First-principles data

We ran r²SCAN on In2O3:Se (Ia-3, 6.25% of In sites, [Se] = 1.9×10²¹ cm⁻³) (neutral dopant in a periodic supercell, site coordinated by 6 O, undoped r2SCAN lattice parameters, site symmetry 1, without SOC) (remark: not checked against measurements; another form is close in energy, and other methods may prefer it) and found that its Fermi level above the conduction band edge (undoped host with as many electrons in jellium) is 1.702 eV.

When an added S atom (bonded to 1 H at 1.34 Å and 2 Si at 2.27 to 2.42 Å; 1.3 Å into the amorphous SiO2 from the interface at the Si face (0001) of 4H-SiC) at a Si dangling bond (backed by three C) with added SH (charge 0; 0.8 Å into the amorphous SiO2 from the interface at the Si face (0001) of 4H-SiC) in a stack of 4H-SiC slab with SiO2-covered polar surfaces is calculated with HSE06 ΔSCF (remark: atoms' shifts narrowly missed their lab check; one small model of the interface), the core-level S 2p3/2 binding energy (from the valence band maximum of 4H-SiC, calibrated to one measured line) is 161.28 eV.

We ran B3LYP-D4/C-PCM on the third transition state in the aqueous cleavage of the Si-P bond of SiF3-PH2 (a cluster model of phosphorus-doped silicon) by HF (3 further explicit waters, etchant at 1 mol/L, associative path; at this point: Si-O forms) and found that its Si-P distance (bond to the leaving group) is 2.434 Å, its magnitude of the imaginary frequency is 71 cm-1, its Si-O distance (forming bond) is 3.259 Å and its angle between the forming bond and the bond to the leaving group is 82 degrees.

When the reaction Cu(hfac)(cod)* + H* → Cu(cod)* + Hhfac* on Al/Cu-terminated θ-CuAl2(101) (Hhfac: hexafluoroacetylacetone (enol), cod: 1,5-cyclooctadiene, hfac: hexafluoroacetylacetonate) is calculated with r2SCAN+rVV10//rev-vdW-DF2 (remark: this method puts whole depositions too far uphill), the reaction energy (each species adsorbed separately) is 0.15 eV.

We ran PBEsol on polar orthorhombic (Pca21) HfO2 with Y on 6.25% of the cation sites and Ta on 6.25% of the cation sites (clamped to the polar phase's (001) plane at +2% biaxial strain, in its own lowest orientation, one quasi-random Hf28Y2Ta2O64 cell) (remark: not checked against measurements) and found that its energy relative to the polar Pca21 film is -11.3 meV per formula unit.

When AlH2(acac)* → AlH2* + acac* on Co(0001) (acac: acetylacetonate) is calculated with RPBE//rev-vdW-DF2 (remark: the path may rise further; only an estimate, as no saddle converged; a reactant or product has no intact minimum), the energy of the transition state relative to the gas-phase reactant is 1.19 eV.

When the removal of one surface atom as CO(g) on diamond(111), with one H on each top C atom, after adsorbing 1.1 O per nm² (0.88 nm² cell) is calculated with rev-vdW-DF2//r2SCAN+rVV10 (remark: not checked against measurements; an upper bound), the removal energy (at the easiest site found, with any ligands taken from the surface) is 4.94 eV.

When the reaction B2H6 → H* + B2H5* (dissociative adsorption) on bare Al(111) surface (1.10 nm² slab cell) is calculated with r2SCAN+rVV10 (remark: this method missed its lab check on barriers), the activation barrier (from the adsorbed state) is 1.10 eV, the transition-state energy (relative to the separated reactants) is 0.90 eV, the reverse barrier is 0.30 eV and the overall barrier (largest rise from any state to a later one) is 1.10 eV.

We ran r2SCAN on HSE06 geometries on a vanadium interstitial in zinc-blende SiGe (an ordered alloy, charge 0, spin 1/2, about C3v symmetry, nucleus: Si with 4 Ge at 2.38 to 2.42 Å and 1 V at 2.53 Å, 2.53 Å from the atom with the most spin) (remark: the ground state is unsure; the isotropic part lacks core polarization) and found that its isotropic ²⁹Si hyperfine coupling a is 41.1 MHz and its axial ²⁹Si hyperfine coupling b (A∥ = a + 2b) is -0.90 MHz.

When the vacancy–Li complex (Va(N)–Li(Ga)) in wurtzite GaN (charge -1, atom: N with 3 Ga at 1.88 to 1.90 Å and 1 Li at 1.95 Å, 2.0 Å from the defect) is calculated with HSE06 ΔSCF on r2SCAN geometries (remark: such values missed their lab check), the core-level N 1s binding-energy shift (relative to the perfect crystal) is -1.38 eV.

We ran DD-RSH-CAM on a Mo interstitial in Al3InP4 in P-43m, No. 215 (atomically ordered alloy) (remark: a lower state may be missing; this method missed its lab check on levels) and found that its zero phonon line (hole capture at charge 0) is 1.39 eV, its relaxation energy (hole capture at charge 0) is 0.17 eV, its mean phonon energy (hole capture at charge 0) is 42 meV, its lower bound on the Huang Rhys factor (hole capture at charge 0) is 4.2, its classical barrier to nonradiative capture (hole capture at charge 0) is 2.13 eV and its emission peak if radiative (hole capture at charge 0) is 1.22 eV.

We ran rev-vdW-DF2 on OOH on the (0001) face of ruthenium precovered by N,N′-dimethylacetamidinate at 3.1 per nm² (1.59 nm² cell, Me-amd: N,N'-dimethylacetamidinate) (remark: an adsorbed state may be short-lived) and found that its net Bader charge on the adsorbate is -0.64 e, its work function change on adsorption is 0.20 eV and its highest harmonic wavenumber of the adsorbate is 3120 cm-1.

When a Ga atom (bonded to 5 O; 3.05 Å from the defect) at interstitial H (charge -1; as H on metal; nearest metals Ga at 1.6 Å, In at 2.1 Å, Ga at 3.0 Å, Ga at 3.0 Å and Ga at 3.3 Å) in amorphous InGaO_x (In/Ga = 1/5) is calculated with r²SCAN (remark: not checked against measurements; a learned potential made the glass; usually not the lowest form at this charge; without the cell's charged background, about 0.2 eV higher per unit of positive charge; with the core hole its sign may differ), the initial-state Ga 1s binding-energy shift (relative to its element's mean in the defect-free film) is 0.06 eV and the initial-state Ga 1s binding-energy shift (relative to the same atom without the defect) is -0.08 eV.

We ran HSE06 on r2SCAN geometries on a Ga atom (neighbours O at 1.81, 1.87, 1.92, 2.08 and 2.08 Å; nearest metal In at 3.06 Å; 2.73 Å from the defect) at interstitial H (charge +1; as a hydroxyl; nearest metals In at 2.5 Å, In at 2.5 Å, In at 2.7 Å, Ga at 2.7 Å and Ga at 2.7 Å) in amorphous InGaO_x (In/Ga = 1/2) (remark: such values missed their lab check; a learned potential made the glass) and found that its quadrupole coupling C_Q of ⁷¹Ga is 22.1 MHz and its field-gradient asymmetry η is 0.88.

We ran r²SCAN on InAlP2 in the P-4m2 structure with 12.5% Cd occupancy of the Al sublattice (1.4×10²¹ cm⁻³) (periodically doped ordered alloy, neutral impurities, r2SCAN cell parameters from before doping) (remark: the same calculation in HSE06 missed its lab check) and found that its change from spin-orbit coupling in the optical effective mass (undoped host with as many holes in rigid bands) is 4 %.

We ran LAK on r2SCAN geometries on an In atom (bonded to 5 O; 3.90 Å from the defect) at interstitial H (charge -1; as a hydroxyl; nearest metals In at 2.7 Å, In at 2.8 Å, In at 2.9 Å, In at 3.2 Å and In at 3.7 Å) in In2O3 with an amorphous structure (remark: such values missed their lab check, which had only other elements; a learned potential made the glass; metals trap two of the electrons, and in HSE06 such forms are almost never as stable as charge +1) and found that its quadrupole coupling C_Q of ¹¹⁵In is 231 MHz.